First-principles data

With RPBE//r2SCAN+rVV10, we obtain for the removal of one surface atom as PdCl2(g) on bare Pd(110) following chlorine adsorption, 7.0 × 10¹⁴ cm⁻² Cl added (0.86 nm² supercell) (remark: not checked against measurements; an upper bound; its electronic state is in doubt; r2SCAN+rVV10's magnetism here may be an artefact) a removal energy (at the easiest site found, with any ligands taken from the surface) of 2.08 eV.

With ωB97M-V//r2SCAN+rVV10, we obtain for the reaction C2H2N3* + H* → triazole at a full inhibitor layer of 1,2,4-triazole (bound by triazole + NH2* → C2H2N3* + NH3; 3.4 per nm²) on amorphous Si3N4 with 4.3 NH2 and 4.3 NH per nm² (1.16 nm² cell) (remark: r2SCAN+rVV10 missed its lab check on layers' densities and losses; a higher saddle may lie on the way; its edge-sharing tetrahedra may be unusually reactive; one patch of a glass that a learned potential made; the slab has a lower form) an activation barrier of 1.80 eV.

Calculations on the dissociation step *Mo(PF2)2(PF3)2 → *Mo(PF2)(PF3)2 + *PF2 on the (110) facet of Mo with r2SCAN+rVV10//rev-vdW-DF2 (remark: the same calculation in rev-vdW-DF2 missed its lab check; an earlier saddle may be higher) yield an activation barrier from the adsorbed reactant of 0.62 eV.

With ωB97M-V/SMD//B3LYP-D4, we obtain for the aqueous cleavage of the In-O bond of In(OH)2(H2O)-OZn(OH)(H2O)2 (a cluster model of an oxide of In, Ga, Zn or Sn, such as IGZO or ITO) by H3PO4 (3 added explicit waters, c(etchant) = 1 mol/L, via initial addition of the new group to the metal) (remark: this method missed its lab check; includes the metal's uptake of water; the metal may hold too few waters; forms with a further bridge, which can be much lower, were left out) an electronic energy of the reactant complex relative to the separated reactants of -135.1 kJ/mol, an electronic energy of the first transition state relative to the separated reactants (In-O forms) of -113.1 kJ/mol, an electronic energy of the first intermediate relative to the separated reactants (with the bond whole and a new group other than water on the metal) of -161.1 kJ/mol, an electronic energy of the second transition state relative to the separated reactants (H transfer) of -136.4 kJ/mol, an electronic energy of the second intermediate relative to the separated reactants (with the bond whole and a new group other than water on the metal) of -137.8 kJ/mol and an electronic energy of the third transition state relative to the separated reactants (In-O breaks) of -126.7 kJ/mol.

With r2SCAN + Boltzmann transport with a constant relaxation time, we obtain for Li2AgGe (R-3m) (r2SCAN structure) (remark: this method missed its lab check on Hall coefficients for a constant mean free path; so anisotropic that a polycrystal's value can lie far from the mean) an ordinary weak-field Hall coefficient at 295 K (negative if electron-like) (field along a) of 0.577 ×10⁻¹⁰ m³/C, an ordinary weak-field Hall coefficient at 295 K (negative if electron-like) (field along c) of 4.26 ×10⁻¹⁰ m³/C and an ordinary weak-field Hall coefficient at 295 K (negative if electron-like) (averaged over directions) of 1.80 ×10⁻¹⁰ m³/C.

Calculations on the reaction dmpd* + O* → CH3C(CH)CHC(CH2)CH3* + OH* on Ru(0001) (dmpd: 2,4-dimethylpentadienyl) with rev-vdW-DF2 yield a C-H distance in the transition state (breaking bond) of 1.49 Å, a H-O distance in the transition state (forming bond) of 1.28 Å, a magnitude of the transition state's imaginary frequency (rigid slab) of 1568 cm-1, a net Bader charge on the adsorbate in the transition state of -1.35 e and a zero-point correction to the forward barrier of -0.15 eV.

Calculations on In on Hf's site next to a vacancy of O in monoclinic HfO2 (P21/c) (on the O site with 3 Hf neighbours at a mean 2.08 Å, net spin 0 μB at charge -1 and 1 μB at charge -2) with HISS yield a mass-weighted displacement ΔQ between the charge states (-1/-2) of 2.34 amu^½ Å and a largest displacement of an atom between the charge states (-1/-2) of 0.14 Å.

Calculations on Bi_6 cluster on the clean distorted cubic TaN(100) surface (adsorbed without reacting with the surface) with RPBE (remark: the same calculation in r2SCAN+rVV10 missed its lab check; a larger cell may hold a lower, longer shape; a soft, vacancy-free slab, unlike the real crystal) yield an energy of the heaped or upright form less the flat-lying form of 0.75 eV.

With LDA on r2SCAN geometries, we obtain for slip by 1/3[-12-10] on (10-10) in AlN (P63mc) (between atomic planes 1.75 Å apart, under 3% compressive strain along the plane's normal, counting the work against that constant stress) (remark: not checked against measurements) a unstable stacking fault energy (relaxed only along the normal) of 2808 mJ/m².

Calculations on acetylacetone (enol) adsorbed on amorphous Al2O3 with 7.2 OH per nm² (1.11 nm² cell, gas at 10 Pa) with transition-state theory on r2SCAN+rVV10 (remark: not checked against measurements; one patch of a glass that a learned potential made; the slab has a lower form) yield a log10 of the equilibrium fractional coverage by the intact molecule, ignoring reactions (250 °C) of -1.8.

Calculations on the gas-phase dissociative electron attachment e⁻ + Sn(NEtMe)2 → Sn(NEtMe) + NEtMe⁻ with PBE0-D3(BJ)//ωB97X-D3(BJ) (remark: not checked against measurements) yield a thermochemical threshold energy at 0 K of 1.92 eV.

Calculations on the isolated neutral Ni–Rh diatomic system (lowest state found, head-on (180° c.m. scattering), c.m. energies) with scalar-relativistic CCSD(T) (remark: not checked against measurements; less sure, as one determinant describes the pair poorly) yield a distance of closest approach (at 1 eV) of 1.690 Å and a distance of closest approach (at 3 eV) of 1.615 Å.

With ωB97M-V//ωB97X-D3(BJ), we obtain for the EI fragmentation Mg(CF3)Cl + e⁻ → [CF3]⁺ + MgCl + 2e⁻ (gas phase) (remark: not checked against measurements) a thermochemical threshold energy at 0 K of 11.82 eV.

With HSE06, we obtain for interstitial oxygen in an amorphous Al2O3 stack between TiN(001) electrodes (at interface 2, 2.0 Å away from the last atomic plane of the electrode, 8.6×10¹³ cm⁻²) (remark: one site in one model) a number of Bader electrons that the electrode gains from the defect of -1.25 and a Bader charge of the O atom of -1.51 e.

With RPBE//r2SCAN+rVV10, we obtain for the reaction BH3(g) → BH2* + H* (dissociative adsorption) at two neighbouring atoms of a step's edge (bare C and bare C) on H-covered 4H-SiC(0001) with bilayer steps, apart from the reacting sites (2.62 nm² supercell) (remark: r2SCAN+rVV10 missed its lab check on barriers; a spin crossing wasn't calculated) an activation barrier (from the adsorbed state) of 0.03 eV, a transition-state energy (relative to the separated reactants) of -0.24 eV and a reverse barrier of 3.57 eV.

Calculations on an O atom (neighbours Zn at 1.88 Å (which has 4 O), In at 2.15 Å (5 O), In at 2.21 Å (6 O), In at 2.49 Å (6 O)) in amorphous InGaZnO4 cooled from the melt at 270 K/ps (pristine, quenched model 4) with HSE06 ΔSCF on r2SCAN geometries (remark: not checked against measurements; a learned potential made the glass) yield a core-level O 1s binding-energy shift (relative to its element's mean in the defect-free film) of -0.42 eV.